DFT results

[PBEsol] fluorite-type SrF2: average electron effective mass = 0.51 m_0
[revPBE+D3(BJ)] wurtzite BP: average electron effective mass = 0.34 m_0 [expt.: BP (zincblende, F-43m): electron mass = 0.67 m_e (300 K)]
[LDA] zinc blende BeS: average electron effective mass = 0.36 m_0
[PBEsol+D3(BJ)] GaAlSb2 (#115), +2.4% (001) biaxial strain (remark: doubtful: the gap is so narrow that the bands may be inverted): average electron effective mass = 0.11 m_0